Computed values

Q: What does r²SCAN give for Co3Rh5 (Cmmm)?
A: The states at the Fermi level per eV per atom of its element (Co 3d) is 0.91 and the states at the Fermi level per eV per atom of its element (Rh 4d) is 0.89.

Task: estimate the r²SCAN result for trigonal As₂MgZn₂ (P3̄m1, no. 164).
Answer: mean Bader basin volume (Mg) 6.6 Å³, mean Bader basin volume (Zn) 14.3 Å³ and mean Bader basin volume (As) 29.9 Å³

Q: What does r²SCAN give for orthorhombic Ni₅P₃Y₂ (Cmc2₁, no. 36)?
A: The volume is 14.4 Å³ per atom.

Task: estimate the r²SCAN result for orthorhombic AsSSc (Pnma, no. 62).
Answer: calculated band gap 0.19 eV